## intermediate in the insertion reaction Ti(CH3)Cl3 + SiH2 → Ti(SiH2Cl)(CH3)Cl2 in the gas phase, spin multiplicity 1, containing both the breaking and the forming bonds
ωB97M-V//ωB97X-D3(BJ) results
remark: not checked against measurements
H_rel (298 K, separated reactants as zero): -133.2 kJ/mol

## RhCl3···SiH4 precursor complex on the gas-phase silylation pathway to Rh(SiH3)Cl2 + HCl, singlet state
r2SCAN-D4//ωB97X-D3(BJ) results
remark: not checked against measurements; a ground state's spin is unsure
H_rel (298 K, separated reactants as zero): -89.4 kJ/mol

## pre-reactive complex in the gas-phase reaction of MoO2Br2 with SiF(OH)(OSiH3)2 to give MoO(OSiF(OSiH3)2)(OH)Br2, singlet; second reactant: a molecular model of a silanol beside a fluoride; surface modeled: silica
PBE0-D3(BJ)//ωB97X-D3(BJ) results
remark: not checked against measurements
H_rel (298 K, separated reactants as zero): -34.1 kJ/mol

## reactant complex of the gas-phase reaction CH3C(O)OH + Si(OH)(OSiH3)3 → H2O + Si(OSiH3)3(OC(O)(CH3)), singlet; second reactant: a molecular model of a lone silanol; surface modeled: silica
ωB97M-V//ωB97X-D3(BJ) results
remark: not checked against measurements
H_rel (298 K, separated reactants as zero): -45.0 kJ/mol

## product complex (PC) for the ligand exchange WF6(g) + AlCl3(g) → WClF5(g) + AlCl2F(g), singlet state
r2SCAN-D4//ωB97X-D3(BJ) results
remark: not checked against measurements
H_rel (298 K, separated reactants as zero): -52.2 kJ/mol

## reactant-complex minimum on the gas-phase potential energy surface for MoCl5 + HOSiH2OSiH2OH → Mo(OSiH2OSiH2OH)Cl4 + HCl, doublet; path: proton relay through the neighboring OH; second reactant: a molecular model of a pair of neighbouring silanols; surface modeled: silica
PBE0-D3(BJ)//ωB97X-D3(BJ) results
remark: not checked against measurements
H_rel (298 K, separated reactants as zero): -67.7 kJ/mol

## the product complex of the gas-phase ligand exchange BCl3 + AlI3 → BCl2I + AlClI2, singlet
PW6B95-D3(BJ)//ωB97X-D3(BJ) results
remark: not checked against measurements
H_rel (298 K, separated reactants as zero): -18.8 kJ/mol

## pre-reactive complex in the gas-phase reaction of MoO2Br2 with Si(OCH3)(OSiH3)3 to give MoO(OSi(OSiH3)3)(CH3O)Br2, singlet; second reactant: a molecular model of a methoxy group; surface modeled: silica
ωB97M-V//ωB97X-D3(BJ) results
remark: not checked against measurements
H_rel (298 K, separated reactants as zero): -49.4 kJ/mol

## an intermediate of the gas-phase ligand exchange TaBr5 + AlI3 → TaBr4I + AlBrI2, singlet, with both the old and the new bonds
PW6B95-D3(BJ)//ωB97X-D3(BJ) results
remark: not checked against measurements
H_rel (298 K, separated reactants as zero): -97.3 kJ/mol

## the reactant complex of the gas-phase insertion WCl5 + SiCl2 → W(SiCl3)Cl4, doublet
PBE0-D3(BJ)//ωB97X-D3(BJ) results
remark: not checked against measurements; strong spin-orbit coupling is left out
H_rel (298 K, separated reactants as zero): -64.7 kJ/mol

## the product complex of the gas-phase silylation MoF5 + SiH4 → Mo(SiH3)F4 + HF, doublet
PW6B95-D3(BJ)//ωB97X-D3(BJ) results
remark: not checked against measurements
H_rel (298 K, separated reactants as zero): 40.1 kJ/mol

## intermediate of the gas-phase ligand exchange Ru(EtCp)2 + AlCl3 → Ru(EtCp)Cl + Al(EtCp)Cl2, spin multiplicity 1, containing both the breaking and the forming bonds
PBE0-D3(BJ)//ωB97X-D3(BJ) results
remark: not checked against measurements
H_rel (298 K, separated reactants as zero): 32.7 kJ/mol

## the reactant complex of the gas-phase abstraction Ir(EtCp)(chd) + CH3 → Ir(cyclo[CH2CHCHCHCHCH])(EtCp) + CH4, doublet; chd: 1,3-cyclohexadiene
PBE0-D3(BJ)//ωB97X-D3(BJ) results
remark: not checked against measurements
H_rel (298 K, separated reactants as zero): -2.4 kJ/mol

## product complex (PC) for the ligand exchange HfCl4(g) + Al(C2H5)3(g) → Hf(C2H5)Cl3(g) + Al(C2H5)2Cl(g), singlet state
ωB97M-V//ωB97X-D3(BJ) results
remark: not checked against measurements
H_rel (298 K, separated reactants as zero): -89.9 kJ/mol

## reactant complex of the gas-phase oxidative addition Ir(acac) + SiH2Cl2 → Ir(SiH2Cl)(acac)Cl, singlet; acac: acetylacetonate
r2SCAN-D4//ωB97X-D3(BJ) results
remark: not checked against measurements
H_rel (298 K, separated reactants as zero): -90.7 kJ/mol

## an intermediate of the gas-phase ligand exchange IrCl3 + Al(CH3)3 → Ir(CH3)Cl2 + Al(CH3)2Cl, triplet, with both the old and the new bonds, off the path
r2SCAN-D4//ωB97X-D3(BJ) results
remark: not checked against measurements; strong spin-orbit coupling is left out
H_rel (298 K, separated reactants as zero): -177.4 kJ/mol

## product complex (PC) for the ligand exchange BBr3(g) + AlCl3(g) → BBr2Cl(g) + AlBrCl2(g), singlet state
ωB97M-V//ωB97X-D3(BJ) results
remark: not checked against measurements
H_rel (298 K, separated reactants as zero): -43.7 kJ/mol

## an intermediate of the gas-phase ligand exchange Al(N(CH3)2)3 + BH3 → AlH(N(CH3)2)2 + BH2N(CH3)2, singlet, with both the old and the new bonds
PBE0-D3(BJ)//ωB97X-D3(BJ) results
remark: not checked against measurements
H_rel (298 K, separated reactants as zero): -194.0 kJ/mol

## pre-reactive complex for the protonolysis reaction NiCl2 + CH3OH → Ni(CH3O)Cl + HCl in the gas phase, spin triplet
PW6B95-D3(BJ)//ωB97X-D3(BJ) results
remark: not checked against measurements
H_rel (298 K, separated reactants as zero): -87.4 kJ/mol

## pre-reactive complex for the protonolysis reaction BBr3 + HCOOH → BBr2OCHO + HBr in the gas phase, singlet state
ωB97M-V//ωB97X-D3(BJ) results
remark: not checked against measurements
H_rel (298 K, separated reactants as zero): -50.1 kJ/mol

## reactant-complex minimum on the gas-phase potential energy surface for MoO2Br2 + HOSiH2OSiH2OH → MoO2(OSiH2OSiH2OH)Br + HBr, singlet; path: proton relay through the neighboring OH; second reactant: a molecular model of a pair of neighbouring silanols; surface modeled: silica
r2SCAN-D4//ωB97X-D3(BJ) results
remark: not checked against measurements
H_rel (298 K, separated reactants as zero): -57.4 kJ/mol

## reactant-complex minimum on the gas-phase potential energy surface for HfI4 + HOSiH2OSiH2OH → Hf(OSiH2OSiH2OH)I3 + HI, singlet; path: proton relay through the neighboring OH; second reactant: a molecular model of a pair of neighbouring silanols; surface modeled: silica
PBE0-D3(BJ)//ωB97X-D3(BJ) results
remark: not checked against measurements
H_rel (298 K, separated reactants as zero): -109.5 kJ/mol

## reactant-complex minimum on the gas-phase potential energy surface for Si(CH3)3(OCH3) + Si(O)(OSiH3)3 → Si(CH3)3(OCH2) + Si(OH)(OSiH3)3, doublet; second reactant: a molecular model of a non-bridging oxygen, which is an Si-O radical; surface modeled: silica
PW6B95-D3(BJ)//ωB97X-D3(BJ) results
remark: not checked against measurements
H_rel (298 K, separated reactants as zero): -45.4 kJ/mol

## an intermediate of the gas-phase ligand exchange SnCl2 + BH3 → SnHCl + BH2Cl, singlet, with both the old and the new bonds
r2SCAN-D4//ωB97X-D3(BJ) results
remark: not checked against measurements
H_rel (298 K, separated reactants as zero): -89.4 kJ/mol

## product complex of the gas-phase reaction HN(CH3)2 + Si(OH)3(Si(OH)3) → SiH(OH)3 + Si(OH)3(N(CH3)2), singlet; second reactant: a molecular model of an oxygen vacancy, which is an Si-Si bond; surface modeled: silica
PW6B95-D3(BJ)//ωB97X-D3(BJ) results
remark: not checked against measurements
H_rel (298 K, separated reactants as zero): -137.3 kJ/mol

## reactant complex of the gas-phase oxidative addition Ir(acac)(CO) + HI → IrH(acac)I(CO), singlet; acac: acetylacetonate
PBE0-D3(BJ)//ωB97X-D3(BJ) results
remark: not checked against measurements
H_rel (298 K, separated reactants as zero): -128.8 kJ/mol

## reactant complex of the gas-phase ligand exchange Si(CH3)3(N(CH3)2) + SiH2Cl2 → SiCl(CH3)3 + SiH2ClN(CH3)2, singlet state
ωB97M-V//ωB97X-D3(BJ) results
remark: not checked against measurements
H_rel (298 K, separated reactants as zero): -23.2 kJ/mol

## product complex of the gas-phase ligand exchange WOCl4 + Al(N(CH3)2)3 → WO(N(CH3)2)Cl3 + Al(N(CH3)2)2Cl, singlet state
PW6B95-D3(BJ)//ωB97X-D3(BJ) results
remark: not checked against measurements
H_rel (298 K, separated reactants as zero): -182.0 kJ/mol

## product complex (PC) for the ligand exchange Rh(CH2CHCH2)(CO)2(g) + SiH2Cl2(g) → RhCl(CO)2(g) + SiH2ClCH2CHCH2(g), singlet state
PW6B95-D3(BJ)//ωB97X-D3(BJ) results
remark: not checked against measurements
H_rel (298 K, separated reactants as zero): -3.1 kJ/mol

## the reactant complex of the gas-phase protolysis AlF3 + N2H4 → Al(NH2NH)F2 + HF, singlet
ωB97M-V//ωB97X-D3(BJ) results
remark: not checked against measurements
H_rel (298 K, separated reactants as zero): -169.2 kJ/mol

## reactant complex of the gas-phase reaction Mo(MeCp)(CO)(NO) + Si(OH)2(OSiH3)2 → MoH(OSi(OH)(OSiH3)2)(MeCp)(CO)(NO), singlet; second reactant: a molecular model of a geminal silanol; surface modeled: silica
PW6B95-D3(BJ)//ωB97X-D3(BJ) results
remark: not checked against measurements
H_rel (298 K, separated reactants as zero): -162.0 kJ/mol

## an intermediate of the gas-phase ligand exchange MoO2Br2 + AlCl3 → MoO2BrCl + AlBrCl2, singlet, with both the old and the new bonds
ωB97M-V//ωB97X-D3(BJ) results
remark: not checked against measurements
H_rel (298 K, separated reactants as zero): -45.8 kJ/mol